Calculated properties

With r²SCAN+rVV10, we obtain for the reaction H* + H* → H2(g) (recombinative desorption) at neighbouring atoms of two dimers in one row (Si-H and Si-H) on otherwise clean Si(001)-2×1 with its in-plane lattice constant strained by +1.5% (2.44 nm² cell) (remark: a bare dimer is flat rather than buckled in some state; on this stretched face a flat dimer may be lower) a zero-point vibrational energy correction to the barrier height of -0.10 eV and a zero-point energy correction to the reaction energy to the separated products of -0.16 eV.